According to r2SCANh, SnTi4Zr12Ba15O48 (space group #160) has a ΔEf of -3.50 eV atom⁻¹.
According to HSE06+D3, SnHgCu2Se2S2 (space group #5) has a ΔEf of -0.37 eV atom⁻¹.
At the DFT-r2SCAN level, ZrP2 (space group #62) (NSP calculation) shows a ΔEf of -1.08 eV atom⁻¹.
At the r2SCAN+rVV10 level, GdK3I3Br3 (space group #146) shows a ΔEf of -1.82 eV atom⁻¹.
According to DFT-HSE06, CdCu2GeTe2Se2 (space group #5) has a ΔEf of -0.38 eV atom⁻¹.
At the DFT-r2SCAN level, Al2Ba3Si2 (space group #71) shows a ΔEf of -0.46 eV atom⁻¹.
According to DFT-r2SCAN, Ta2Ca2O7 (space group #227) has a ΔEf of -3.31 eV atom⁻¹.
At the DFT-r2SCAN level, Ta2YN4 (space group #62) shows a ΔEf of -1.49 eV atom⁻¹.
According to DFT-r2SCAN, Si2Se (space group Pmmn) has a ΔEf of -0.09 eV atom⁻¹.
According to DFT-r2SCAN, GaLaTe2 (space group #63) has a ΔEf of -1.25 eV atom⁻¹.
At the DFT-r2SCAN level, SnBeAg2S4 (space group #121) shows a ΔEf of -0.51 eV atom⁻¹.
According to DFT-r2SCAN, ZnAgLi3 (space group #160) has a ΔEf of -0.16 eV atom⁻¹.